Computed values

With r²SCAN, we obtain for B2 MgAg (+2.4% equibiaxial strain in (110), other strain components zero) (remark: doubtful) a strain energy Es of 10.16 meV per atom. Calculations on Al3P2Sb [I-4m2, tetragonal] (-0.8% isotropic strain within the (001) plane) with PET-OMat-S+D3(BJ) (machine-learned potential) yield a strain energy Es of 0.887 meV per atom and a mean biaxial stress (tension positive) of -0.794 GPa. With PET-OMat-S (machine-learned potential), we obtain for cubic ReO3 [Pm-3m, cubic] (-2.4% isotropic strain within the (001) plane) a strain energy Es of 33.83 meV per atom and a mean biaxial stress (tension positive) of -17.68 GPa. Calculations on Si2CSn [Fmm2] (+1% uniaxial strain along [001]) with rev-vdW-DF2 yield a strain energy Es of 0.891 meV per atom and a uniaxial stress (+ tensile, − compressive) of 1.495 GPa. Calculations on AlBN2 [R3m] (-0.5% uniaxial strain along [0001]) with PBEsol yield a strain energy Es of 0.439 meV per atom and a uniaxial stress (+ tensile, − compressive) of -3.220 GPa. Calculations on antifluorite K2S (under uniaxial strain of +3% in the [111] direction) with PBE yield a strain energy Es of 2.049 meV per atom and a uniaxial stress (+ tensile, − compressive) of 0.604 GPa. Calculations on cubic SrCl2 (under uniaxial strain of -3% in the [111] direction) with PBE yield a strain energy Es of 1.861 meV per atom and a uniaxial stress (+ tensile, − compressive) of -0.764 GPa. Calculations on B2NAs [P-4m2, tetragonal] (under uniaxial strain of -1.5% in the [110] direction) with revTPSS yield a strain energy Es of 2.179 meV per atom and a uniaxial stress (+ tensile, − compressive) of -4.785 GPa.